Computed values

## Ga4AlP2As3 (R3m), +0.5% biaxial strain in the (0001) plane
PET-OMAD-S (machine-learned potential) results
E(ε) − E(0): 0.531 meV/atom
average in-plane normal stress (+ tensile, − compressive): 0.777 GPa

## Ge7Si (P3m1), +0.5% biaxial strain in the (0001) plane
Tersoff (force field) results
E(ε) − E(0): 0.663 meV/atom
average in-plane normal stress (+ tensile, − compressive): 0.936 GPa

## tetragonal indium(II) telluride (I4/mcm, No. 140), +3% (001) biaxial strain, out-of-plane dimension fixed
LDA results
E(ε) − E(0): 10.31 meV/atom
average in-plane normal stress (+ tensile, − compressive): 1.721 GPa

## monoclinic SnGeSi4N8 (Pm, No. 6), (001) in-plane biaxial strain of +0.5%
GFN1-xTB (tight binding) results
E(ε) − E(0): 0.540 meV/atom
average in-plane normal stress (+ tensile, − compressive): 1.439 GPa

## monoclinic VPtNi (C2/c, No. 15), (001) in-plane biaxial strain of +2.4%
SevenNet-0 (machine-learned potential) results
E(ε) − E(0): 15.29 meV/atom
average in-plane normal stress (+ tensile, − compressive): 7.494 GPa

## WMoS4, nanosheet, +2% equibiaxial in-plane strain
PBE results
E(ε) − E(0): 11.46 meV/atom
mean in-plane 2D stress (positive = tensile): 3.139 N/m

## dolomite-type MgCdC2O6 (R-3), -0.5% biaxial strain in the (0001) plane
PBE results
E(ε) − E(0): 0.438 meV/atom
average in-plane normal stress (+ tensile, − compressive): -1.087 GPa

## scotlandite (lead sulphite), under uniaxial strain of -2% in the [001] direction
PET-OMat-S (machine-learned potential) results
E(ε) − E(0): 0.906 meV/atom
σ_uniaxial (tensile > 0): -0.961 GPa

## orthorhombic Ba2SrTi3O9 (Cmmm, No. 65), (001) in-plane biaxial strain of -2%
SevenNet-l3i5 (machine-learned potential) results
E(ε) − E(0): 10.44 meV/atom
average in-plane normal stress (+ tensile, − compressive): -6.744 GPa

## monoclinic Ge3Si (C2/m, No. 12), +1.6% (100) biaxial strain, out-of-plane dimension fixed
GFN1-xTB (tight binding) results
E(ε) − E(0): 6.250 meV/atom
average in-plane normal stress (+ tensile, − compressive): 2.522 GPa

## rhombohedral Pb4Sb2S5Te2 (R-3m, No. 166), under uniaxial strain of -0.8% in the [1-100] direction
vdW-DF-cx results
E(ε) − E(0): 0.348 meV/atom
σ_uniaxial (tensile > 0): -0.508 GPa

## CoNi4Si10 (I4/mmm), -2% uniaxial strain along [100]
GFN1-xTB (tight binding) results
E(ε) − E(0): 1.645 meV/atom
σ_uniaxial (tensile > 0): -0.901 GPa

## hexagonal silicon(IV) oxide (P6422, No. 181), under uniaxial strain of -1% in the [11-20] direction
r2SCAN results
E(ε) − E(0): 0.662 meV/atom
σ_uniaxial (tensile > 0): -1.319 GPa

## tetragonal YSc2InN4 (I-4m2, No. 119), (110) in-plane biaxial strain of +2.4%
PET-OMat-S (machine-learned potential) results
E(ε) − E(0): 15.95 meV/atom
average in-plane normal stress (+ tensile, − compressive): 8.252 GPa

## rhombohedral Sr3MgPtO6 (R-3c, No. 167), under uniaxial strain of -1.6% in the [1-100] direction
LDA results
E(ε) − E(0): 2.005 meV/atom
σ_uniaxial (tensile > 0): -2.969 GPa

## cubic Cs4SnS4 (P-43m, No. 215), under uniaxial strain of +0.75% in the [110] direction
PET-MAD-S 1.6 (machine-learned potential) results
E(ε) − E(0): 0.103 meV/atom
σ_uniaxial (tensile > 0): 0.136 GPa

## gamma-trisilicon tetranitride (Fd-3m, No. 227), (110) in-plane biaxial strain of -1.6%
r2SCAN results
E(ε) − E(0): 11.65 meV/atom
average in-plane normal stress (+ tensile, − compressive): -13.87 GPa

## rhombohedral InGa2AlO6 (R3, No. 146), (0001) in-plane biaxial strain of +0.5%
PBE results
E(ε) − E(0): 0.583 meV/atom
average in-plane normal stress (+ tensile, − compressive): 2.073 GPa

## gallium monoarsenide, +1.5% (110) biaxial strain, out-of-plane dimension fixed
PBE results
E(ε) − E(0): 4.394 meV/atom
average in-plane normal stress (+ tensile, − compressive): 2.049 GPa

## In3GaTeSe3 (Cm), +2% uniaxial strain along [001]
PBE+D3(BJ) results
E(ε) − E(0): 1.821 meV/atom
σ_uniaxial (tensile > 0): 1.073 GPa

## cadmium(II) telluride, (001) in-plane biaxial strain of -1%
PBEsol results
E(ε) − E(0): 0.988 meV/atom
average in-plane normal stress (+ tensile, − compressive): -0.412 GPa

## trigonal In4PAsSb2 (P3m1, No. 156), -2.25% (0001) biaxial strain, out-of-plane dimension fixed
PBE results
E(ε) − E(0): 11.25 meV/atom
average in-plane normal stress (+ tensile, − compressive): -2.602 GPa

## orthorhombic TiTaSiGe (Pmmm, No. 47), (001) in-plane biaxial strain of -3%
PET-OMat-S (machine-learned potential) results
E(ε) − E(0): 13.24 meV/atom
average in-plane normal stress (+ tensile, − compressive): -4.723 GPa

## FePtNi2 (R-3m), +0.5% uniaxial strain along [0001]
EAM (force field) results
E(ε) − E(0): 0.199 meV/atom
σ_uniaxial (tensile > 0): 1.054 GPa

## Fe5Ni (Cmmm), +6.75% shear strain between [100] and [010]
PET-OMat-S (machine-learned potential) results
E(ε) − E(0): 6.809 meV/atom
shear stress component: 2.775 GPa

## monoclinic TaVO5 (P21/m, No. 11), shear strain of +1.2% between the [100] and [010] directions
PET-OMAD-S+D3(BJ) (machine-learned potential) results
remark: doubtful: the cells may differ in a second way, such as a distortion that only some of them made, so their differences needn't come from the stated change
E(ε) − E(0): 0.266 meV/atom
shear stress component: 0.735 GPa

## demicheleite-(Cl) (bismuth thiochloride) (Pnma, No. 62), +3% strain along [010], no Poisson relaxation
PBE+D3(BJ) results
E(ε) − E(0): 3.960 meV/atom
σ_uniaxial (tensile > 0): 1.950 GPa

## cubic Al3InP4 (P-43m, No. 215), under uniaxial strain of -1% in the [001] direction
PBE+D3(BJ) results
E(ε) − E(0): 0.505 meV/atom
σ_uniaxial (tensile > 0): -0.742 GPa

## tetragonal KBaTi2O6 (P4/mmm, No. 123), +2.4% (001) biaxial strain, out-of-plane dimension fixed
SevenNet-0 (machine-learned potential) results
E(ε) − E(0): 16.23 meV/atom
average in-plane normal stress (+ tensile, − compressive): 8.180 GPa

## monoclinic Ta3V3B8 (Cm, No. 8), (001) in-plane biaxial strain of -3.6%
MACE-MPA-0 (machine-learned potential) results
E(ε) − E(0): 51.67 meV/atom
average in-plane normal stress (+ tensile, − compressive): -24.59 GPa

## anatase titanium(IV) oxide (I41/amd, No. 141), (001) in-plane biaxial strain of +1.5%
rigid-ion Morse (force field) results
E(ε) − E(0): 4.809 meV/atom
average in-plane normal stress (+ tensile, − compressive): 4.444 GPa

## Ta3VO10 (Amm2), +1.6% biaxial strain in the (001) plane
r2SCAN results
E(ε) − E(0): 4.703 meV/atom
average in-plane normal stress (+ tensile, − compressive): 2.872 GPa